Computed values

DFT-PBEsol run on anatase titanium dioxide (space group I4_1/amd), [110] axis strained uniaxially by -1% finished: computed minimum direct band gap = 2.477 eV [experiment: unstrained TiO2 (anatase, I41/amd): smallest direct gap = 3.5 eV]